First-principles data

PBEsol+SOC run on PuSe [Pm3̄m] finished: electronic density of states near the Fermi level (within about 0.2 eV) = 1.895 states/eV per atom, maximum spin magnetic moment on a single atom = 5.234 μB, magnitude of the largest atomic orbital magnetic moment = 2.200 μB
LDA run on ScIrRu2 [P4/mmm] finished: cell volume per atom = 14.3 Å^3/atom
r2SCAN+D3(BJ) run on C₁₀H₈Cl₂F₂N₂Pt [P1̄], at 0.5 GPa finished: distance from Pt to its farthest first-shell neighbor = 2.008 Å, (V − V0)/V0 = -3.637 %
HSE06+D3 run on SiSe₂ [P3̄m1], +2.25% biaxial strain in the (0001) plane, other dimensions held finished: theoretical lowest direct band-gap energy E_dir = 1.864 eV, direction-averaged hole mass mh (harmonic mean) = 0.383 mₑ, strain energy Es = 13.16 meV atom⁻¹, average of the two in-plane principal stresses (tension taken as positive) = 4.170 GPa
rMS-RPBEl run on MnP-type MoAs, +4.5% shear strain between [001] and [010] finished: electronic density of states near the Fermi level (within about 0.2 eV) = 0.550 states/eV per atom
GGA-PBEsol run on La2OsRhSi4 [Amm2] finished: formation energy from the elements = -0.87 eV/atom
PBEsol+SOC run on MnHgSSe [P3m1] (remark: not the ground state) finished: electronic density of states near the Fermi level (within about 0.2 eV) = 0.076 states/eV per atom, maximum spin magnetic moment on a single atom = 4.247 μB, magnitude of the largest atomic orbital magnetic moment = 0.015 μB
rev-vdW-DF2 run on Mo₃ZrS₈ [Imm2], +1% biaxial strain in the (010) plane finished: cell volume per atom = 19.0 Å^3/atom
r²SCAN run on Al₃Ag₄Co [R3m], spins ferromagnetic finished: formation energy from the elements = -0.05 eV/atom
GGA-PBEsol run on Hg₅Cd₂S₇ [R3m] finished: cell volume per atom = 25.3 Å^3/atom
LDA run on C₃₀H₁₅IN₉ [P1] finished: magnetic moment = 0.00 μ_B/atom
optB88-vdW run on InAgSb [R3m] finished: theoretical band gap = 0.00 eV
mBEEF run on Au₃Ta [Pm3̄m] finished: cell volume per atom = 17.1 Å^3/atom
MACE-MPA-0 (machine-learned potential) run on B20 CoSi [P213], +3% biaxial strain in the (110) plane, other dimensions held finished: strain energy Es = 31.66 meV atom⁻¹, average of the two in-plane principal stresses (tension taken as positive) = 14.29 GPa
r²SCAN run on BaSrIn4O8 [Pm], at 4 GPa finished: average electron effective mass = 0.33 mₑ
GGA-PBEsol run on MnAu₄S₄ [I4̄2m] finished: formation energy from the elements = 0.06 eV/atom